DFT results

1. 4H-SiC (P63mc), Ga on Si's site next to Mg on Si's site, 4H polytype, charge 0, spin 3/2, on the hexagonal site of Si and the quasi-cubic site of Si, about Cs symmetry, nucleus: Si with 4 C at 1.82 to 1.89 Å, 1.82 Å from the atom with the most spin, mean of 2 alike: DD-PBE0 on HSE06 geometries (remark: the isotropic part lacks core polarization) Si-29 contact hyperfine constant 9.59 MHz, anisotropic ²⁹Si hyperfine constant b (A∥ = a + 2b) -0.42 MHz